Simulation summary

a-InGaZnO (In:Ga:Zn = 2:1:1), O atom (bonded to 2 In, 1 Ga and 1 Zn; 3.47 Å from the defect) at an O vacancy (charge 0; the missing O was bonded to 2 In and 2 Zn; nearest metals Zn at 1.6 Å, In at 1.9 Å, In at 2.2 Å, Zn at 2.4 Å and In at 3.5 Å) | HSE06 on r2SCAN geometries (remark: such values missed their lab check; a learned potential made the glass) | quadrupole coupling C_Q of ¹⁷O: -3.67 MHz
α-Ga2O3 (space group R-3c), gallium-site boron | r2SCAN with HSE06 band edges + a polaron self-interaction correction | zero phonon line (electron capture at charge +1): 3.23 eV | relaxation energy (electron capture at charge +1): 1.17 eV | mean phonon energy (electron capture at charge +1): 56 meV | lower bound on the Huang Rhys factor (electron capture at charge +1): 21.1 | classical barrier to nonradiative capture (electron capture at charge +1): 0.90 eV | emission width at 300 K (electron capture at charge +1): 0.68 eV
a-SiO2 with a surface OH coverage of 4.1 per nm², reaction Ru(tmm)(CO)3 → Ru(tmm)(CO)2* + CO (Ru(tmm)(CO)3 = tricarbonyl(trimethylenemethane)ruthenium) at a full inhibitor layer of methanesulfonic acid (bound by MeSO3H + OH* → CH3SO3* + H2O; 3.4 per nm²), less one molecule per cell,, in-plane cell area 1.45 nm² | r2SCAN+rVV10 (remark: not checked against measurements; a product has no bond to the surface, and might desorb; one patch of a glass that a learned potential made; the slab has a lower form) | reaction energy (from the separated reactants to the adsorbed products): 1.05 eV | reaction energy (from the separated reactants to the separated products): 1.31 eV
substrate-free ZrO2 film 6 cation layers thick, cut parallel to the (-111) plane of the monoclinic P21/c crystal, bare, defects per 44 Å²: 1 Sr on Zr and 1 V_O, dopant position: middle layers | one-shot HSE06 on r2SCAN+rVV10 orbitals and geometries (remark: not checked against measurements) | solution energy (taking up rock-salt SrO and giving off monoclinic ZrO2): 1.453 eV per Sr
B2 Hf3 Ir5 (space group P4/mbm), r2SCAN-relaxed structure | r2SCAN + Boltzmann transport with a constant mean free path (remark: this method missed its lab check; so anisotropic that a polycrystal's value can lie far from the mean; numerically unsure, as it hardly conducts in one direction) | apparent carrier density from the size of the mean Hall coefficient at 295 K: 0.115 ×10²² cm⁻³
clean (110) surface of molybdenum, Cl atom (bonded to 3 Mo of the surface) of the adsorbed product of the step TiCl4 → TiCl3* + Cl*, surface coverage 0.89 nm⁻² | r2SCAN on r2SCAN+rVV10 geometries (remark: the product may have lower forms) | Bader charge of Cl (ground state): -0.66 e | Bader charge of Cl (with the core hole, counting its charge): -0.12 e | adsorbate's gain of Bader electrons with the core hole (which overstates the charge transfer): 0.51
substrate-free film with 8 layers of cations cut parallel to (001) from a theta-phase Al2O3 crystal (C2/m), clean slab, indexed to a 11.8 × 2.9 × 5.6 Å bulk cell | r2SCAN+rVV10 (remark: the same calculation in HSE06 missed its lab check; the k-mesh can miss a band edge) | ionisation energy (from the bulk band edge, mean of both faces): 10.16 eV
hydrogen-terminated germanium (110) with one Ge-H bond per top-layer atom, etch step (*Ge)(*GeH)2GeH + H2O(g) + NH3(g) → (*Ge)(*GeH)2Ge(OH) + H2(g) + NH3(g) (H2O replacing H, with NH3 as the proton's relay), A_cell = 1.36 nm² | r2SCAN+rVV10 (remark: its k-points omit Γ, so the gap may be too wide) | highest occupied level of the slab (before the step, relative to vacuum): -4.97 eV | lowest unoccupied level of the slab (before the step, relative to vacuum): -2.84 eV | highest occupied level of the slab (after the step, with any gaseous product gone, relative to vacuum): -5.13 eV
reaction GaCl2(NSi2H6)(g) → GaCl2(g) + NSi2H6(g) | PBE0-D3(BJ)//ωB97X-D3(BJ) (remark: not checked against measurements) | bond dissociation energy at 0 K: 3.76 eV
(011)-oriented twin boundary within monoclinic HfO2 | r2SCAN (remark: from thin grains and few k-points, so it can be tenths of an eV off; the two grains' band edges are offset, which narrows the gap; may depend on the cell's size) | computed band gap: 4.28 eV
Ga vacancy (V_Ga) near the interface of an a-HfO2 film on a-InGa3Zn2O8, 3.0 Å into the a-InGa3Zn2O8 from interface 1 | r2SCAN (remark: one site in one model; a metastable level in HSE06; the glass itself may hold the carrier; includes a wider rearrangement of the stack; the same calculation in HSE06 missed its lab check) | transition level above valence band of amorphous InGa3Zn2O8 (0/-1): 1.48 eV | transition level above valence band of amorphous InGa3Zn2O8 (-1/-3): 1.19 eV
amorphous ZrO2 on amorphous Al2O3, O atom (bonded to 4 Al at 1.80 to 2.04 Å; 4.4 Å from the defect's centre; 4.1 Å into the amorphous Al2O3 from the interface) at an O vacancy (charge +2; 3.1 Å into the amorphous Al2O3 from the interface) in a stack | r2SCAN ΔSCF on HSE06 geometries (remark: atoms' shifts narrowly missed their lab check; one small model of the interface; includes a wider rearrangement of the stack; atoms move off their sites; the defect has rebonded away from its first site; not converged with the cell's size) | core-level O 1s binding-energy shift (relative to the same atom without the defect): 1.08 eV
the gas-phase ion-pair formation e⁻ + HfCl2(OtBu) → HfCl2⁻ + OtBu⁺ (rearranged) + e⁻ | B2GP-PLYP-D3(BJ)//ωB97X-D3(BJ) (remark: not checked against measurements) | thermochemical threshold energy at 0 K: 10.02 eV
low-density amorphous structure of InGaZnO4 at 5.53 grams per cubic centimetre, O atom (neighbours Ga at 1.84 Å (which has 3 O), Zn at 1.94 Å (4 O), Zn at 1.95 Å (4 O), Zn at 2.36 Å (5 O); 3.33 Å from the defect) at an O vacancy (charge 0; the missing O was bonded to 2 Ga and 3 Zn; nearest metals Zn at 1.7 Å, Ga at 1.7 Å, Ga at 2.3 Å, Zn at 2.4 Å and Zn at 2.5 Å) | r2SCAN with a full core hole (remark: such values missed their lab check; a learned potential made the glass) | shift of the onset of the O K-edge absorption (relative to the same atom without the defect): -0.51 eV | shift of the centroid of the O K-edge absorption (relative to the same atom without the defect): 0.31 eV
amorphous In-Ga-Zn oxide (In:Ga:Zn = 1:3:2), Ga atom (bonded to 4 O; 3.27 Å from the defect) at an O vacancy (charge 0; the missing O was bonded to 2 In and 1 Ga; nearest metals In at 1.6 Å, Ga at 1.9 Å, In at 2.0 Å, Ga at 3.2 Å and Ga at 3.2 Å) | r2SCAN (remark: such values missed their lab check; a learned potential made the glass) | quadrupole coupling C_Q of ⁷¹Ga: 20.9 MHz | field-gradient asymmetry η: 0.66
Li2RhIn (space group F-43m), r2SCAN structure | PBEsol + Boltzmann transport with a constant relaxation time (remark: the same calculation in r2SCAN missed its lab check on Hall coefficients for a constant mean free path; the mean Hall coefficient's sign depends on the scattering that is assumed) | ordinary weak-field Hall coefficient at 295 K (negative if electron-like): 0.403 ×10⁻¹⁰ m³/C
H-covered 4H-SiC(0001) with bilayer steps, apart from the reacting sites, reaction PH3(g) → PH2* + H* (dissociative adsorption) at two neighbouring atoms of a step's edge (bare C and bare C), in-plane supercell area 2.62 nm² | ωB97M-V//r2SCAN+rVV10 (remark: r2SCAN+rVV10 missed its lab check on barriers; a spin crossing wasn't calculated) | activation barrier (from the adsorbed state): 0.23 eV | transition-state energy (relative to the separated reactants): -1.56 eV | reverse barrier: 2.37 eV
the reaction ScI3* + AlH2* → AlH2I* + ScI2* on Al/Sc-terminated Al3Sc(111) | RPBE//rev-vdW-DF2 (remark: this method puts whole depositions too far uphill) | reaction energy (each species adsorbed separately): 0.99 eV
As1 Ga1 (space group F-43m), Zr_Ga at the ISF on the (111) plane, defect charge of +1 | r2SCAN (VASP) (remark: not checked against measurements; uncertain by about 0.005 eV from the potential step across the fault) | segregation energy (on the site nearest the fault plane, negative if bound, from the side of the polar fault on which the guest's energy is lower): -0.171 eV
2,2,6,6-tetramethyl-3,5-heptanedione (enol) adsorbed on Si(100)-(2×1), with one OH and one H on each dimer, and every OH on the same side of the row, coverage 0.42 per nm², intact | ωB97M-V//r2SCAN+rVV10 (remark: not checked against measurements) | adsorption energy (negative if bound): -0.90 eV
a free-standing (101) film of 4 cation layers cut from polar orthorhombic (Pca21) Hf0.5Zr0.5O2, polar axis c, Hf and Zr in alternate planes, bare | one-shot HSE06 on r2SCAN+rVV10 orbitals and geometries (remark: not checked against measurements) | energy of the crystal that it was cut from relative to the bulk monoclinic (P21/c) phase: 66.1 meV per cation
scission of CH2NH2* into CHNH2* and H* on γ-TiAl(110) terminated by Al | rev-vdW-DF2 | C-H distance in the transition state (breaking bond): 1.62 Å | magnitude of the transition state's imaginary frequency (rigid slab): 1074 cm-1 | net Bader charge on the adsorbate in the transition state: -1.61 e | zero-point correction to the forward barrier: -0.18 eV
CH3C(CH)OH adsorbed on Ru/Si-terminated CsCl-type RuSi(110) | rev-vdW-DF2 (remark: this method missed its lab check) | formation energy (against CH4(g), H2O(g) and H2(g)): 3.01 eV
substitutional Ta on the Mo site with an adjacent H adatom in freestanding single-layer 2H-MoSe2 | HSE06 (remark: the same atoms are lower as another defect; such sites, shapes and spins missed their lab check) | net spin moment (charge 0): 0.0 μB | distance from the Ta atom to its nearest neighbour, H (charge 0): 1.91 Å | Bader charge of the Ta atom (charge 0): 1.61 e | distance from the H atom to its nearest neighbour, Se (charge 0): 1.65 Å | Bader charge of the H atom (charge 0): -0.08 e | net spin moment (charge -1): 1 μB